{"compound": "S-doped a-Ti0.50Si0.50/Si contact (sample 20, dopant on Si site 1 in plane 1, with 4 Si neighbors)", "method": "HSE06 + SOC", "segregation energy from the bulk [eV]": -1.20, "shift of the electron barrier [eV]": -0.410}
{"compound": "a Σ11(332) grain boundary in Cu", "method": "DFT-r2SCAN", "boundary energy [J/m²]": 0.79, "excess volume [Å]": 0.243, "specific resistance [fΩ m²]": 0.184}
{"compound": "As_Si in the film at the a-Ti0.50Si0.50/Si interface (sample 6, site 13, neighbors: 6 Ti, 2 Si)", "method": "DFT-r2SCAN", "volume added by the dopant [Å³]": 1.34, "energy left once the dopant is taken out [eV]": 0.0011, "volume change left once the dopant is taken out, in size [Å³]": 0.17}
{"compound": "silicon atom hopping along the O-Si⁴⁺-O linkage in model A of the amorphous SiO2 network (around site 40, Si-O-Si bond angles of 128° and 128°)", "method": "PET-MAD (a learned potential)", "formation energy relative to the atom in crystalline Si [eV]": 4.66}